First-principles data

We ran LDA on monoclinic ZnGaInO4 (Cm) (remark: doubtful) and found that its hole effective mass (harmonic mean over directions) is 1.066 m_e.

When monoclinic Sn2P2IBr (Cm) is calculated with PBEsol (remark: doubtful), the hole effective mass (harmonic mean over directions) is 0.587 m_e.

We ran PBEsol+U on tetragonal ZnMgF4 (P-42_1m) and found that its hole effective mass (harmonic mean over directions) is 3.106 m_e.

We ran PBEsol on monoclinic GaAl3Cd2S8 (C2) (remark: doubtful) and found that its hole effective mass (harmonic mean over directions) is 0.661 m_e.

We ran r²SCAN on monoclinic Zn2TeSe (Cm) and found that its hole effective mass (harmonic mean over directions) is 0.250 m_e.

We ran rev-vdW-DF2 on monoclinic Sn2HfS5Se (Cm) and found that its hole effective mass (harmonic mean over directions) is 0.606 m_e.

When Mg2AlIn3S8 (R-3m) is calculated with LDA, the hole effective mass (harmonic mean over directions) is 0.697 m_e.

We ran LDA on In2Al3As4Sb (R3m) (remark: doubtful: the gap is so narrow that the bands may be inverted) and found that its hole effective mass (harmonic mean over directions) is 0.121 m_e.

When Sc3AlInN5 (Cm) is calculated with PBEsol, the hole effective mass (harmonic mean over directions) is 0.581 m_e and the mixing energy relative to Sc3In2N5 and Sc3Al2N5 in the C2/m structure is 24.51 meV per atom.

When KAgNa2Ti2O6 (C2) is calculated with AM05, the hole effective mass (harmonic mean over directions) is 2.165 m_e.

When monoclinic Na4SiGeS5O (Cm) is calculated with PBE, the hole effective mass (harmonic mean over directions) is 1.308 m_e and the mixing energy relative to Na4SiGeO6 and Na4SiGeS6 in the Cm structure is -8.736 meV per atom.

When a sheet of Sn2SSe (Amm2) (4 layers) is calculated with LDA (remark: doubtful), the hole effective mass (harmonic mean over directions) is 0.076 m_e.